Q: What does r²SCAN+U give for MnPdO4 (manganese palladium oxide) [Fdd2, no. 43]?
A: The bulk elastic modulus is 220 GPa.

Q: What does DFT (r2SCAN) give for ZrRuTe (zirconium ruthenium telluride) [F-43m, no. 216]?
A: The density is 8.53 g/cm^3, the E_compound − E_competing phases is -53 meV per atom and the cohesive energy per atom is 5.58 eV per atom.

Task: estimate the DFT (r2SCAN) result for ThRu4Sb12 (thorium ruthenium antimonide) [Im-3, no. 204] (temperature: 300).
Answer: lattice thermal conductivity along [001] at 300 K obtained by solving the BTE with r2SCAN force constants 1.07 W m⁻¹ K⁻¹

Task: estimate the r²SCAN+rVV10 result for ReAsSe [Pmn2_1, no. 31].
Answer: E_form -0.20 eV per atom

Task: estimate the r²SCAN+U result for K3CuO2 [Pnnm].
Answer: cell volume per atom 20.3 Å³ per atom

Q: What does DFT (r2SCAN) give for NdZn5 intermetallic [P6/mmm, no. 191]?
A: The E_form is -0.35 eV per atom.

Q: What does r²SCAN+rVV10 give for a (210) slab of Cs2MnAlC6N6 [Fm-3m, no. 225] (spin-restricted)?
A: The specific surface energy is 0.91 J/m2.

Task: estimate the hybrid DFT (HSE06) result for GeSiTe3 [C2, no. 5].
Answer: E_compound − E_competing phases 13 meV per atom

Task: estimate the r²SCAN, for the best-conducting or the mean polarisation result for Li3SrNiBi5 intermetallic [P4/nmm, no. 129] (remark: above a zero of ε1 at 4.82 eV that is too damped to count).
Answer: energy ħω_pl of the lowest plasma resonance (highest-conductivity or mean polarisation) 12.16 eV

Task: estimate the DFT (r2SCAN) result for a (010) slab of Au2InAlTe4 (gold indium aluminum telluride) [I222, no. 23].
Answer: ionization energy 5.59 eV

Task: estimate the r²SCAN+rVV10 result for Li3Pb2Lu3Te8 [P2/m].
Answer: shear modulus of elasticity 22 GPa and Young's modulus (Y) 56 GPa

Task: estimate the DFT (r2SCAN) result for Ba2Pd(PO4)2 [C2/m].
Answer: magnetic moment per atom 0.00 μB per atom

Q: What does hybrid DFT (HSE06) give for scheelite-type ZrGeO4?
A: The E_form is -2.66 eV per atom.

Task: estimate the hybrid DFT (HSE06) result for Y2CS [R-3m, no. 166].
Answer: cell volume per atom 18.9 Å³ per atom

Q: What does r²SCAN+U give for NiLiAsO4 [P4_122, no. 91]?
A: The density is 5.02 g/cm^3 and the E_compound − E_competing phases is 0 meV per atom.

Task: estimate the hybrid DFT (HSE06) result for RaNiO3 (radium nickel oxide) [R-3m, no. 166].
Answer: calculated E_g^dir 1.59 eV

Q: What does DFT (r2SCAN) give for Sc2Ta2C3N [I4/mmm]?
A: The bulk elastic modulus is 267 GPa.

Q: What does Boltzmann equation in r²SCAN+U give for CuBeO2 (copper beryllium oxide) [P4_2/mmc, no. 131] (temperature: 300, grain: 20)?
A: The average phonon linewidth-to-frequency ratio at 300 K from the Boltzmann transport equation with r2SCAN+U is 0.46 % and the proportion of κ_lat due to intermode phonon tunnelling at 300 K (Boltzmann transport, r²SCAN+U) is 0.45 %.

Task: estimate the DFT (r2SCAN) result for Zn6ScHfN6 (zinc scandium hafnium nitride) [P-3m1, no. 164].
Answer: E_form -0.54 eV per atom

Q: What does DFT (r2SCAN) give for BaSr2Hf6N9 [P63/mmc]?
A: The density is 10.29 g/cm^3, the E_compound − E_competing phases is 18 meV per atom, the cohesive energy per atom is 6.56 eV per atom and the Fermi-level density of states is 0.21 per eV per atom.

Task: estimate the r²SCAN+U result for langbeinite-type Mo3Ni2Cs2O12.
Answer: shear modulus of elasticity 32 GPa and Young's modulus (Y) 79 GPa

Q: What does DFT (r2SCAN) give for CdSc2O4 (cadmium scandium oxide) [Fd-3m, no. 227]?
A: The shear modulus of elasticity is 59 GPa and the Young's modulus (Y) is 158 GPa.

Task: estimate the DFT (r2SCAN) result for SmNi2B2C [I4/mmm].
Answer: minimum over directions of the r2SCAN phonon-limited resistivity ρ at 300 K 17.81 micro-ohm cm, ρ_max/ρ_min over crystal directions in r2SCAN 1.89, electrical resistivity due to phonon scattering at 77 K, calculated with Ziman's formula and the r2SCAN functional 2.52 micro-ohm cm, temperature coefficient of resistivity (TCR) due to electron-phonon scattering at 300 K 0.417 % per K, electron transport lifetime τ_tr at 300 K (Drude model, r2SCAN) 10.5 fs and unscreened plasma frequency ω_p from the r²SCAN functional 4.70 eV

Task: estimate the DFT (r2SCAN) result for In3Se2S2 [Imma, no. 74].
Answer: cell volume per atom 25.8 Å³ per atom